First-principles data

Calculations on Cs2LiAlCl6 (space group P-3m1, #164) with DFT (r2SCAN) yield a low-frequency dielectric constant of 7.
Calculations on Zn3CdSSe2Te (space group P1, #1) with DFT (r2SCAN) yield a low-frequency dielectric constant of 10.